Computed values

Ir (space group Fm$\bar{3}$m), vacancy-mediated jump of one In solute atom into an adjacent vacant Ir site, d = 2.72 Å, Δ(x, y, z) = (0, 0.5, 0.5) in fractional coordinates by RPBE (remark: not checked against measurements) -> activation barrier for the jump 0.64 eV
zinc blende GaP, hydrogen interstitial defect ($\mathrm{H_{i}}$), +1 charge state, excluding phonon scattering by free carriers by PBEsol (partly with r²SCAN force constants) + T-matrix and Boltzmann transport (remark: the same calculation in r2SCAN missed its lab check on dopants that give free carriers; the defect's scattering is probably a little low; rough, as an atom is too loosely held to be harmonic) -> threshold defect concentration (10% decrease in lattice thermal conductivity κ$_{lat}$, 300 K) 9.9e+17 cm^-3, threshold defect concentration (50% decrease in lattice thermal conductivity κ$_{lat}$, 300 K) 2.4e+19 cm^-3